First-principles data

With PET-OMat-S (machine-learned potential), we obtain for PdSi$_{2}$ [Fm$\bar{3}$m, No. 225] a lowest zone-center optical phonon frequency (negative if imaginary) of 235.8 cm-1.

Calculations on zinc-blende AlAs [F$\bar{4}$3m, No. 216] (biaxially strained by +0.75% in the (001) plane) with DD-RSH-CAM yield a computed energy band gap of 2.06 eV. Measurements on unstrained AlAs (F-43m) find a band gap of 2.17 eV (298 K).

With DFT (PBEsol), we obtain for HgInPSe [R3m] a mean atomic volume of 26.9 Å³/atom.

With r2SCAN meta-GGA, we obtain for ZnGa$_{2}$Se$_{4}$ [P$\bar{4}$2m, No. 111] a computed energy band gap of 1.69 eV. Experimentally, ZnGa2Se4 (phase not stated) has a band gap of 2.2 eV (298 K, approximate value).